compound & space group & case & functional & remark & result & experiment \\
\hline
CoTe2 & P-3m1 & - & LAK & doubtful: it includes the strain energy of another functional's geometry & enthalpy of formation 0.0 eV/atom & CoTe2 (Pnnm): formation enthalpy -19.5 kcal/mol (measured at 603-723 K, corrected to 298 K with estimated heat capacity change, emf cell) \\
Li2VSe2 & P-4m2 & spins alternating (100) planes & PBEsol & - & net magnetization 0.0 μB/atom & - \\